Computed values

amorphous HfO2 with 6.7 OH per nm², tris(cyclopentadienyl)lanthanum adsorbed on a full inhibitor layer of aniline (bound by aniline + OH* → C6H6N* + H2O; 4.2 per nm²), less one molecule per cell,, 1.19 nm² cell by rev-vdW-DF2//r2SCAN+rVV10 (remark: not checked against measurements; one patch of a glass that a learned potential made) → molecular adsorption energy (negative if bound) -0.94 eV
TiN(111), with a full layer of O in the places of the next N, and H on one O in three, H2O adsorbed on a full inhibitor layer of trimethoxy(propyl)silane (bound by Si(nPr)(OMe)3 + H* → SiC5H13O2* + CH4O; 1.8 per nm²), 1.62 nm² cell by r2SCAN+rVV10 (remark: this method missed its lab check on layers' densities and losses) → molecular adsorption energy (negative if bound) -0.69 eV